First-principles data

Calculations on LiFe2F6 in C2/m with r²SCAN+U (remark: the magnetic order is undecided) yield a magnetic moment of 0.11 μB/atom.
Calculations on PbMoO(BO3) in Pmc21 with DFT-r2SCAN yield a crystal density of 6.86 g cm⁻³, a formation energy with respect to competing phases of 89 meV/atom and an E_coh per atom of 5.67 eV/atom.
With DFT-r2SCAN, we obtain for LaO(O2) in Cmcm a magnetic moment of 0.25 μB/atom.
Calculations on ordered Mg0.2Cd0.8S in I-4 with HSEsol yield a ΔE_f of -0.92 eV/atom.
Calculations on SrNi2F6 in R32 with DFT-r2SCAN yield a magnetic moment of 0.00 μB/atom.
With DFT-r2SCAN, we obtain for perovskite CaCoH3 (treated as non-magnetic) a ΔE_f of -0.41 eV/atom.
Calculations on orthorhombic calcium stannate with DFT-PBE yield a ΔE_f of -2.22 eV/atom.
Calculations on Y2GeIBr in P3m1 with r²SCAN+rVV10 yield a magnetic moment of 0.00 μB/atom.
Calculations on Ca3Mn2B10 in P2/m with DFT-r2SCAN yield a magnetic moment of 0.00 μB/atom.
With r²SCAN+rVV10, we obtain for SrSnSe2 in P21/c a calculated energy band gap of 1.27 eV.
With DFT-r2SCAN, we obtain for KCo2SeS in I4mm a crystal density of 4.54 g cm⁻³, a formation energy with respect to competing phases of 40 meV/atom, an E_coh per atom of 3.82 eV/atom and a DOS(E_F) of 0.41 per eV per atom.
When Mn3O4 (I41/amd) is measured, the formation enthalpy is -1386 kJ/mol, or -2.052 eV/atom (298 K). Calculations on Mn3O4 in Cmcm with r²SCAN+U yield a ΔE_f of -1.98 eV/atom.
With DFT-r2SCAN, we obtain for MnGaAl in P4/nmm a site magnetic moment (max.) of 2.58 μ_B, a saturation magnetic polarisation J_s of 0.00 T, a magnitude of the spin polarisation of the Fermi-level density of states of 0.0 % and an energetic preference for ferromagnetism over the lowest-lying alternative ordering of -25 meV per magnetic atom.
Calculations on Si2O3ClF in Pc with r²SCAN+rVV10 yield a magnetic moment of 0.00 μB/atom.
With DFT-r2SCAN, we obtain for Na2PtAs2 in P21/c a ΔE_f of -0.64 eV/atom.
With r²SCAN+rVV10, we obtain for Fe4O3(PO4)2 in P-1 a crystal density of 4.32 g cm⁻³, a formation energy with respect to competing phases of 6 meV/atom and an E_coh per atom of 5.44 eV/atom.